Computed values

MgGa2SeS2Te (P1) was studied in DFT (r2SCAN), where its density equals 4.024 g/cm³, its mean distance to the nearest neighbour equals 2.384 Å, its lattice constant a equals 5.672 Å, its lattice constant b equals 5.919 Å, its lattice constant c equals 6.596 Å and its mean distance from Se to its 3 nearest neighbours equals 2.476 Å.

Within revPBE0, stannite-type Cu₂CdSnTe₄ is found to have a calculated smallest direct gap of 1.378 eV.

NaSr₂AcTe₂Se₂ (No. 10) ([010] axis strained uniaxially by +3%) was studied in DFT (r2SCAN), where its lowest optical phonon at the zone centre (negative if imaginary) equals 43.62 cm⁻¹, its mean electronic relative permittivity equals 5.245 and its long-wavelength refractive index (mean over directions) equals 2.290.

Within SevenNet-l3i5 (machine-learned potential), Ti₄Mo (No. 87) is found to have a volume of 17 Å³ per atom.